formula & symmetry & system & theory & remark & result \\
\hline
BeTh$_{4}$Zr$_{2}$Cl$_{12}$ & #2 & - & r2SCAN+rVV10 & - & theoretical density 4.89 g/cm3; ΔE vs. competing phases 75 meV per atom; E$_{coh}$ per atom 4.99 eV per atom \\
NiSe & Cmcm & - & r²SCAN & - & elastic shear modulus 41 GPa; elastic modulus (E) 107 GPa \\
Cs2Zr27Bi18N18 & C2/m & - & r²SCAN & - & total magnetic moment per atom 0.0 μ_B/atom \\
Fe$_{2}$TiO$_{5}$ & #63 & - & r2SCAN+U & - & elastic shear modulus 73 GPa; elastic modulus (E) 193 GPa \\
Bi$_{3}$In$_{3}$O$_{2}$F$_{14}$ & #7 & - & r2SCAN+rVV10 & - & bulk modulus K 83 GPa \\
Ge7Se12Cl4 & P-4 & (001) surface & r2SCAN+rVV10 & - & ionization potential (semilocal DFT) 6.72 eV; E$_{vac}$ − E$_{CBM}$ (semilocal DFT) 4.63 eV \\
K$_{24}$Mo$_{11}$O$_{45}$ & #1 & - & r²SCAN & - & volume 19 Å^3/atom \\
Cu$_{15}$TaNb$_{4}$S$_{20}$(201) & #111 & - & r²SCAN & perhaps lowered by a distortion & surface energy σ 0.6 J/m² \\
GdBeScO$_{4}$ & #62 & - & r²SCAN & - & elastic shear modulus 72 GPa; elastic modulus (E) 190 GPa \\
Ni26Pt4Au2GaGe30B & Pm & - & r²SCAN & - & theoretical density 9.28 g/cm3; E$_{coh}$ per atom 4.56 eV per atom; N(E$_{F}$) 0.279 per eV per atom \\
Y23Al8RhO48 & P1 & - & r²SCAN & - & calculated bandgap energy 2.1 eV \\
SrSiAs$_{2}$ & #122 & - & HSE06 & - & calculated bandgap energy 1.4 eV \\
B6 Er1 Ho2 & P6/mmm, No. 191 & - & r2SCAN+rVV10 & - & theoretical density 8.83 g/cm3; N(E$_{F}$) 0.277 per eV per atom \\
MgBe$_{2}$(PO$_{4}$)$_{2}$ & #147 & - & PBE0 & - & total magnetic moment per atom 0.0 μ_B/atom \\
Cs$_{2}$CaSnBr$_{6}$ & #14 & - & HSE06 with spin-orbit coupling & - & minimum direct gap minus fundamental gap from HSE06 with spin-orbit coupling 0.00 eV; HSE06 energy gap without minus with spin-orbit interaction 0.23 eV \\
MnNb$_{3}$O$_{4}$(100) & #223 & slab: large & r²SCAN & - & r²SCAN adsorption energy of H -0.63 eV \\
BeAl2SiAs4 & I-4 & - & r²SCAN & - & total magnetic moment per atom 0.0 μ_B/atom \\
Zn$_{16}$Ge$_{15}$BiSb$_{31}$Po & #1 & - & HSEsol & - & total magnetic moment per atom 0.0 μ_B/atom \\
Bi$_{23}$MoSbAs$_{7}$Se$_{24}$ & #8 & - & r2SCAN+rVV10 & - & theoretical density 7.43 g/cm3; ΔE vs. competing phases 88 meV per atom; E$_{coh}$ per atom 2.99 eV per atom \\
In$_{2}$O$_{3}$ & #60 & ion: Ag, by: interstitial, directions: 1 & a search for hops corrected in HSE06 (with a learned potential, which alone relaxed some or all structures) & - & HSE06 migration barrier of interstitial Ag along the lowest-energy path 0.25 eV \\
In2SnTe & I-42d & - & r2SCANh & - & total magnetic moment per atom 0.0 μ_B/atom \\
CdInPS & R3m & - & HSE06+D3 & - & formation enthalpy -0.5 eV per atom \\
MoTe2O7 & Pmn21 & interstitial Co & r2SCAN+rVV10, against HSE06's band edges & - & deepest defect level measured from the nearest band edge 1.54 eV \\
Rb$_{2}$TiO$_{2}$(OH)$_{2}$ & #15 & - & HSE06 & - & formation enthalpy -2.0 eV per atom \\